Computed values

crystal & space group & system & method & remark & result \\
\hline
zinc-blende gallium monoarsenide & - & Si substitutional on Ga paired with a C substitutional on As, charge 0, C3v symmetry & RPBE at r2SCAN's lattice & - & bond length r(C–Si) at the defect centre (64-site cell, one-point Brillouin-zone sampling) 1.911 Å \\
Si$_4$O$_5$N$_2$/Si(001) stack & - & Si atom (bonded to 1 H at 1.50 Å, 1 O at 1.64 Å and 2 Si at 2.36 to 2.39 Å; 3.1 Å from the defect's centre; 1.0 Å into the Si from the interface) at a regular Si-Si bond with added 2 H (charge 0; 1.0 Å into the Si from the interface) in a stack & HSE06 ΔSCF & atoms' shifts narrowly missed their lab check; one small model of the interface; a bond of the stack has broken; the frozen core made Si's shifts 12% too large in test molecules & Si 2p core-level shift relative to the mean binding energy inside defect-free Si 1.16 eV \\
Lu_W defect in a free-standing 2H-WS$_2$ monolayer & - & - & HSE06 & not checked against measurements & neutral defect formation energy referenced to hcp Lu and bcc W 0.96 eV \\
a 6-atom Zn cluster on Ir(111) & - & unreacted with the surface & RPBE & the same calculation in r2SCAN+rVV10 missed its lab check & energy of the non-flat (heaped or upright) geometry referenced to the flat-lying geometry 0.63 eV \\
α-quartz SiO$_2$(0001), geminal silanol density 9.7 nm⁻² & - & band of the antisymmetric C-H stretch of CH3 bonded to Si (6 modes per cell) at the reacting site after the step O-H* + SiMe3(NMe2) → O-SiMe3* + HNMe2, 1.4 nm² cell & rev-vdW-DF2 & the product may have lower forms & mean internuclear distance r of the bonds taking part in the stretch 1.103 Å \\
Al(CH3)3 adsorbed on Al-terminated Al3Ta(110) precovered with 8.6 Cl per nm² & - & 1.4 nm² cell & rev-vdW-DF2 & the surface itself rearranges; the layer rearranges into a lower form than its reference; the layer has a lower arrangement that the search missed; may include a further rebuilding of the surface & net Bader charge of the adsorbate 0.01 e; adsorbate-induced work function change 0.30 eV; highest harmonic vibrational frequency of the adsorbate 3005 cm-1 \\
SiH$_2$Cl$_2$ on non-hydrogen-terminated diamond(100)(2×1) with symmetric dimer rows & - & coverage 0.99 per nm², intact & r2SCAN+rVV10 & this method missed its lab check; a lower magnetic state wasn't used; at best metastable, as a reacted form is lower in r2SCAN+rVV10 & E$_{slab}$+ads − E$_{slab}$ − E$_{ads}$,free -0.41 eV \\
transition state of the gas-phase protolysis Ti(N(CH3)2)3Cp + HCOOH → Ti(N(CH3)2)3(HCOO) + CpH & - & singlet path & ωB97X-D3(BJ) & - & absolute value of the imaginary frequency 1430 cm-1; net Hirshfeld charge on the first reactant moiety 0.05 e \\
amorphous indium zinc oxide with an atomic In:Zn ratio of 1:2 & - & O atom (bonded to 1 In and 3 Zn; 3.75 Å from the defect) at interstitial H (charge +1; as a hydroxyl; nearest metals Zn at 2.4 Å, Zn at 2.4 Å, Zn at 2.5 Å, Zn at 2.6 Å and In at 2.6 Å) & LAK on r2SCAN geometries & such values missed their lab check; a learned potential made the glass; the sign means little, as η is near 1 & electric quadrupole coupling constant C_Q of the O-17 nucleus 2.55 MHz \\
a-In–Ga–Zn–O with cation ratio In:Ga:Zn = 3:1:1 & - & O atom (bonded to 2 In and 1 Ga; to 3 In and 1 Ga without the defect; 2.47 Å from the defect) at an O vacancy holding two H (charge +2; as one H on metal and a hydroxyl; the missing O was bonded to 4 In; nearest metals In at 2.1 Å, In at 2.5 Å, In at 2.6 Å, In at 3.1 Å and In at 3.7 Å) & r2SCAN & such values missed their lab check; a learned potential made the glass & electric quadrupole coupling constant C_Q of the O-17 nucleus 4.99 MHz; EFG tensor asymmetry 0.36 \\
rhombohedral lanthanum aluminium oxide & R$\bar{3}$c & Li in an interstitial position, with the pure elements as reservoirs & r2SCAN with HSE06 band edges & a lower state may be missing; not checked against measurements & formation energy for E$_F$ in the middle of the band gap 1.35 eV; favoured charge state with the Fermi energy at the middle of the band gap 1 e \\
4H-carborundum & - & F in an interstitial position paired with a Si antisite on the C site, in its lowest form at each charge & HSE06 & not checked against measurements & relaxation volume (charge state +3, electron reservoir at the VBM) 17.2 Å^3; relaxation volume in charge state +3 with the Fermi level at the conduction band minimum 18.3 Å^3; slope of defect formation energy vs. (001) biaxial tensile strain, charge state +3, Fermi level at VBM -747 meV/%; lowest slope of formation energy vs. tensile strain among defect orientations, uniaxial stress along [100], charge +3, Fermi level at the valence band maximum -312 meV/%; upper limit over orientations of the formation energy vs. tensile strain slope, uniaxial stress along [100], charge +3, Fermi energy at the valence band edge -263 meV/% \\
transition structure for formation of SiH$_3$Br and AlH$_2$Br via gas-phase ligand exchange of SiH$_2$Br$_2$ with AlH$_3$ & - & singlet path & ωB97X-D3(BJ) & - & absolute value of the imaginary frequency 247 cm-1; r(Si–Al) for the extra bond linking the two reactants 2.92 Å; MBO of the extra Si–Al bond between the two reactants 0.20; net Hirshfeld charge on the first reactant moiety 0.02 e \\
ordered Hf$_{0.5}$Zr$_{0.5}$O$_2$ & Pc & Ga substitutional on Hf paired with an Al substitutional on Hf, polar orthorhombic phase, Hf and Zr in alternate (001) planes, charge -1, spin 1/2, about C1 symmetry, nucleus: Zr with 7 O at 2.02 to 2.31 Å, 2.22 Å from the atom with the most spin & HSE06 & this charge is never the stable one; the isotropic part is numerically unsure by about 3 MHz; the isotropic part lacks core polarization & isotropic component of the ⁹¹Zr hyperfine tensor 6.47 MHz \\
w-aluminium nitride & - & Co substitutional on Al, net spin 4 μB at charge 0 and 3 μB at charge -1 & HSE06 + one-dimensional multiphonon theory & from an extrapolated curve; other routes probably dominate; depends on where the coupling is taken; such values missed their lab check badly, and real capture can be far faster & direct multiphonon-emission cross section for valence-band hole capture at 300 K, q = -1 8.4e-21 cm²; direct multiphonon-emission cross section for valence-band hole capture at 150 K, q = -1 1.1e-20 cm²; direct multiphonon-emission cross section for valence-band hole capture at 450 K, q = -1 1.3e-20 cm²; nonradiative hole capture coefficient at 300 K, direct multiphonon emission, for a centre initially in charge state -1 7.8e-14 cm³/s; thermal activation energy of σ$_p$ near 300 K, hole capture by the defect in charge state -1 0.01 eV \\
zinc blende Al$_{0.75}$Sc$_{0.25}$N co-doped with 4.17% Mg and 4.17% Zr on the cation sites & - & stress-free, one quasi-random Al32Sc12Zr2Mg2N48 cell & PBEsol & not checked against measurements & relative energy (wurtzite phase = 0) 109.5 meV per formula unit \\